Computed values

Si(100)-(2×1), with one H on each dimer atom, reaction Mo(NMe2)4 → Mo(NMe2)3* + NMe2* (opening one of the surface's Si-Si bonds; Mo(NMe2)4 = tetrakis(dimethylamido)molybdenum), 1.18 nm² cell, gas at 10 Pa by transition-state theory on r²SCAN+rVV10 (remark: this method missed its lab check on sticking probabilities; a higher saddle may lie on the way; a structure isn't fully relaxed; an electron probably moves on adsorption; an unconfirmed saddle; with estimated vibrations) -> log10 of the frequency factor for reaction of the adsorbed molecule in s⁻¹ at 250 °C 13.3, lg(k/s⁻¹) for the reaction starting from the adsorbed state, 250 °C 3.1
methylated a-SiO₂ (SiOCH model) with 2.8 Si-CH₃ and 1.4 OH per nm², reaction Si(OH)(OtBu)3 → C12H27O4Si* + H* (by O-H scission, opening one of the surface's Si-O bonds; Si(OH)(OtBu)3 = tris(tert-butoxy)(hydroxy)silane), 1.45 nm² slab cell, gas phase at 10 Pa by transition-state theory on r²SCAN+rVV10 (remark: this method missed its lab check on sticking probabilities; a lower path may exist; one patch of a glass that a learned potential made; the slab may have a lower form; with estimated vibrations) -> log10 of the frequency factor for reaction of the adsorbed molecule in s⁻¹ at 250 °C 11.8, lg(k/s⁻¹) for the reaction starting from the adsorbed state, 250 °C -1.7
bare W(110) slab, reaction [C5H14NSi]* + Ta(NtBu)(NMe2)3 → NMe2* + [C5H14NSi]Ta(NtBu)(NMe2)2* (Ta(NtBu)(NMe2)3 = (tert-butylimido)tris(dimethylamido)tantalum) at a full inhibitor layer of (dimethylamino)trimethylsilane (bound by SiMe3(NMe2) → SiC5H14N* + ½ H2; 2.0 per nm²), 1.48 nm² slab cell, gas phase at 10 Pa by transition-state theory on r²SCAN+rVV10 (remark: not checked against measurements; from a constrained structure, not a true saddle; with estimated vibrations) -> log10 of the frequency factor for reaction of the adsorbed molecule in s⁻¹ at 250 °C 9.1, lg(k/s⁻¹) for the reaction starting from the adsorbed state, 250 °C -15.7
amorphous Ta₂O₅ surface with an OH density of 4.7 nm⁻², reaction MoCl5 → MoCl4* + Cl* at a full inhibitor layer of acetylacetone (enol) (bound by Hacac + OH* → C5H7O2* + H2O; 3.1 per nm²), less one molecule per cell,, 1.27 nm² slab cell, gas phase at 10 Pa by transition-state theory on r²SCAN+rVV10 (remark: not checked against measurements; from a constrained structure, not a true saddle; one patch of a glass that a learned potential made; the reference layer relaxed to a lower form; the slab has a lower form; with estimated vibrations) -> log10 of the frequency factor for reaction of the adsorbed molecule in s⁻¹ at 400 °C 13.2, lg(k/s⁻¹) for the reaction starting from the adsorbed state, 400 °C 9.4
clean TiN(100), reaction Mo(C6H6)2 → C12H11Mo* + H* (by C-H scission, on the surface's metal atoms) at a full inhibitor layer of acetylacetone (enol) (bound by Hacac → C5H7O2* + ½ H2; 3.4 per nm²), less one molecule per cell,, 1.78 nm² slab cell, gas phase at 10 Pa by transition-state theory on r²SCAN+rVV10 (remark: not checked against measurements; from a constrained structure, not a true saddle; its electronic state is in doubt; with estimated vibrations) -> log10 of the frequency factor for reaction of the adsorbed molecule in s⁻¹ at 250 °C 12.7, lg(k/s⁻¹) for the reaction starting from the adsorbed state, 250 °C -15.1
amorphous Si3N4 with 4.3 NH2 and 4.3 NH per nm², reaction [C5H7O2]* + WCl5 → Cl* + [C5H7O2]WCl4 at a full inhibitor layer of acetylacetone (enol) (bound by Hacac + NH2* → C5H7O2* + NH3; 3.4 per nm²), less one molecule per cell,, 1.16 nm² cell, gas at 10 Pa by transition-state theory on r²SCAN+rVV10 (remark: not checked against measurements; its edge-sharing tetrahedra may be unusually reactive; one patch of a glass that a learned potential made; the slab has a lower form; with estimated vibrations) -> log10 of the frequency factor for reaction of the adsorbed molecule in s⁻¹ at 400 °C 13.2, lg(k/s⁻¹) for the reaction starting from the adsorbed state, 400 °C -13.6
hydroxylated monoclinic ZrO2(-111), with 4.5 bridging OH per nm², reaction Ru(tmm)(CO)3 → Ru(tmm)(CO)2* + CO (Ru(tmm)(CO)3 = tricarbonyl(trimethylenemethane)ruthenium) at a full inhibitor layer of butanethiol (bound by BuSH + OH* → C4H9S* + H2O; 3.0 per nm²), less one molecule per cell,, 1.33 nm² cell, gas at 10 Pa by transition-state theory on r²SCAN+rVV10 (remark: not checked against measurements; from a constrained structure, not a true saddle; the constraint may raise the top; with estimated vibrations) -> log10 of the frequency factor for reaction of the adsorbed molecule in s⁻¹ at 250 °C 13.4, lg(k/s⁻¹) for the reaction starting from the adsorbed state, 250 °C -5.4
model native oxide of Mo: a-MoO₃, 4.1 OH nm⁻², reaction [C6H6N]* + HfCl4 → Cl* + [C6H6N]HfCl3 at a full inhibitor layer of aniline (bound by aniline + OH* → C6H6N* + H2O; 2.7 per nm²), 1.46 nm² slab cell, gas phase at 10 Pa by transition-state theory on r²SCAN+rVV10 (remark: not checked against measurements; from a constrained structure, not a true saddle; one patch of a glass that a learned potential made; the products lie above the transition state; with estimated vibrations) -> log10 of the frequency factor for reaction of the adsorbed molecule in s⁻¹ at 250 °C 13.1, lg(k/s⁻¹) for the reaction starting from the adsorbed state, 250 °C -2.2
bare Ru(0001), reaction Ru(PhEt)(Et-chd) → Ru(PhEt)* + Et-chd* (Ru(PhEt)(Et-chd) = (1-ethyl-1,4-cyclohexadiene)(ethylbenzene)ruthenium) at a full inhibitor layer of aniline (bound by aniline → C6H6N* + ½ H2; 1.9 per nm²), 1.57 nm² cell, gas at 10 Pa by transition-state theory on r²SCAN+rVV10 (remark: not checked against measurements; an unconfirmed saddle; the inhibitors move aside, over an unknown barrier; with estimated vibrations) -> log10 of the frequency factor for reaction of the adsorbed molecule in s⁻¹ at 250 °C 15.0, lg(k/s⁻¹) for the reaction starting from the adsorbed state, 250 °C -6.7
amorphous HfO2 with 6.7 OH per nm², reaction O-[C3H9Si]* + HfCl4 → O-HfCl3* + [C3H9Si]Cl at a full inhibitor layer of (dimethylamino)trimethylsilane (bound by SiMe3(NMe2) + H* → SiC3H9* + C2H7N; 2.5 per nm²), less one molecule per cell,, 1.19 nm² cell, gas at 10 Pa by transition-state theory on r²SCAN+rVV10 (remark: not checked against measurements; one patch of a glass that a learned potential made; with estimated vibrations) -> log10 of the frequency factor for reaction of the adsorbed molecule in s⁻¹ at 250 °C 13.1, lg(k/s⁻¹) for the reaction starting from the adsorbed state, 250 °C -9.3
AlN(0001) with 3/4 ML NH₂ and 1/4 ML NH₃ on the top-layer Al atoms, reaction AcOH → C2H3O2* + H* (AcOH = acetic acid), 1.00 nm² slab cell, gas phase at 10 Pa by transition-state theory on r²SCAN+rVV10 (remark: this method missed its lab check on sticking probabilities; the polar slab has an unscreened field) -> log10 of the frequency factor for reaction of the adsorbed molecule in s⁻¹ at 250 °C 12.2, lg(k/s⁻¹) for the reaction starting from the adsorbed state, 250 °C 12.5, common logarithm of the rate coefficient for the reverse process (per second) at 250 °C 11.2, base-10 logarithm of the per-site forward rate in s⁻¹ at 250 °C, assuming no reverse reaction 4.5
bare Pt(111), reaction Ru(tmm)(CO)3 → Ru(tmm)(CO)2* + CO* (Ru(tmm)(CO)3 = tricarbonyl(trimethylenemethane)ruthenium) at a full inhibitor layer of aniline (bound by aniline → aniline*; 1.8 per nm²), 1.67 nm² cell, gas at 10 Pa by transition-state theory on r²SCAN+rVV10 (remark: not checked against measurements; from a constrained structure, not a true saddle; the inhibitors move aside, over an unknown barrier; the top may be a constrained point on the way into the layer; with estimated vibrations) -> log10 of the frequency factor for reaction of the adsorbed molecule in s⁻¹ at 250 °C 12.1, lg(k/s⁻¹) for the reaction starting from the adsorbed state, 250 °C 7.4
amorphous Al₂O₃ surface with an OH density of 7.2 nm⁻², reaction [C4H7O2]* + MoO2Cl2 → Cl* + [C4H7O2]MoO2Cl* at a full inhibitor layer of butanoic acid (bound by nPrCOOH + OH* → C4H7O2* + H2O; 4.5 per nm²), 1.11 nm² slab cell, gas phase at 10 Pa by transition-state theory on r²SCAN+rVV10 (remark: not checked against measurements; an unconfirmed saddle; one patch of a glass that a learned potential made; the slab has a lower form; with estimated vibrations) -> log10 of the frequency factor for reaction of the adsorbed molecule in s⁻¹ at 400 °C 12.4, lg(k/s⁻¹) for the reaction starting from the adsorbed state, 400 °C 2.8
amorphous WO₃ with an OH density of 4.1 nm⁻², as a model of native W oxide, reaction [C4H10O3P]* + Ru(tmm)(CO)3 → [C4H10O3P]Ru(tmm)(CO)2* + CO (Ru(tmm)(CO)3 = tricarbonyl(trimethylenemethane)ruthenium) at a full inhibitor layer of butylphosphonic acid (bound by BuPO3H2 + OH* → PC4H10O3* + H2O; 1.4 per nm²), less one molecule per cell,, 1.46 nm² slab cell, gas phase at 10 Pa by transition-state theory on r²SCAN+rVV10 (remark: not checked against measurements; an unconfirmed saddle; one patch of a glass that a learned potential made; with estimated vibrations) -> log10 of the frequency factor for reaction of the adsorbed molecule in s⁻¹ at 250 °C 13.0, lg(k/s⁻¹) for the reaction starting from the adsorbed state, 250 °C -8.3
bare Cu(111) slab, reaction HfCl4 → HfCl3* + Cl* at a full inhibitor layer of hexafluoroacetylacetone (enol) (bound by Hhfac → C5HO2F6* + ½ H2; 2.7 per nm²), 1.48 nm² slab cell, gas phase at 10 Pa by transition-state theory on r²SCAN+rVV10 (remark: not checked against measurements; from a constrained structure, not a true saddle; the inhibitors move aside, over an unknown barrier; the top may be a constrained point on the way into the layer; with estimated vibrations) -> log10 of the frequency factor for reaction of the adsorbed molecule in s⁻¹ at 250 °C 14.0, lg(k/s⁻¹) for the reaction starting from the adsorbed state, 250 °C 7.4
Cu₂O(100) with 5.6 bridging OH/nm² (model of native copper oxide), reaction [C6H6N]* + Ru(EtCp)2 → EtCp* + [C6H6N]Ru(EtCp) (Ru(EtCp)2 = bis(ethylcyclopentadienyl)ruthenium) at a full inhibitor layer of aniline (bound by aniline + OH* → C6H6N* + H2O; 4.2 per nm²), less one molecule per cell,, 1.43 nm² slab cell, gas phase at 10 Pa by transition-state theory on r²SCAN+rVV10 (remark: not checked against measurements; a surface atom is drawn up, over an unknown barrier; from a constrained structure, not a true saddle; with estimated vibrations) -> log10 of the frequency factor for reaction of the adsorbed molecule in s⁻¹ at 250 °C 12.5, lg(k/s⁻¹) for the reaction starting from the adsorbed state, 250 °C -33.2